Simulation summary

| compound | space group | theory | remark | result | measured |
|---|---|---|---|---|---|
| SnHg2Cl6 | C2/m, monoclinic | r2SCAN+rVV10 | - | energy of formation -0.95 eV per atom | - |
| Ga2Pt3Sr | P6/mmm, hexagonal | anisotropic Eliashberg theory in PBEsol | - | superconducting temperature by anisotropic Eliashberg theory 0.0 K | - |
| Ca2Ge3Te5 | Cm, monoclinic | r2SCAN | - | volume 30.1 Å³ per atom | - |
| ThTe5 | P4/mcc, tetragonal | r2SCAN+rVV10 | - | net moment 0.00 μB per atom | - |
| ZnCoNb4 | P4/mcc, tetragonal | PBEsol | - | theoretical band gap 0.00 eV | - |
| NaCaTaS4 | Pnma | r2SCAN+rVV10 with independent particles and HSE06's gap | - | electronic permittivity by independent particles 4.62; Abbe number 13.1; spread of the onset of absorption between polarisations 0.09 eV; absorption coefficient at 589 nm 0.00 per μm | - |
| ordered NaZnAs0.5P0.5 | P-6m2, hexagonal | r2SCAN | - | density 3.76 g/cm³; energy above competing phases 8 meV/atom; cohesive energy 2.43 eV/atom | - |
| 3R-WS2 | R3m | r2SCAN+rVV10 | - | net moment 0.00 μB per atom | - |
| GaCaBr | P-3m1, trigonal | r2SCAN+rVV10 | - | energy of formation -1.39 eV per atom | - |
| alpha-arsenic(III) telluride | C2/m, monoclinic | G0W0 with spin-orbit coupling | - | theoretical band gap 0.67 eV | band gap 1.0 eV (298 K) |
| Sb2SeS2 | R3m, rhombohedral | r2SCAN+rVV10 | - | hole mass in the heaviest direction 0.50 mₑ; holes' distance to the next band at their edge 1.84 eV; electrons' least distance to the next band, among the states near their edge 0.75 eV; holes' least distance to the next band, among the states near their edge 1.34 eV; greatest mass of either carrier in any direction 0.76 mₑ | - |
| hafnium tritelluride (HfTe3) | P2_1/m, monoclinic | r2SCAN+rVV10, from the optical spectrum | - | plasma energy of the free electrons 3.61 eV | - |
| ZnIBr3 | Fddd | a fit to the RPA's screening (on r2SCAN's bands) | - | inverse range of the screening 1.14 Å⁻¹ | - |
| RbGeBr3 | Pna21 | r2SCAN+rVV10 | - | lowest optical vibration at Γ 27 cm⁻¹; highest vibration at Γ, with the longitudinal shift 217 cm⁻¹; mean frequency of the polar vibrations 74 cm⁻¹ | - |
| Na3BN2 | Immm | r2SCAN | without LO-TO splitting | top optical phonon 1690 cm⁻¹ | - |
| K2CaTe2O6 | R-3m, rhombohedral | HSE06 | - | theoretical least direct gap 4.93 eV | - |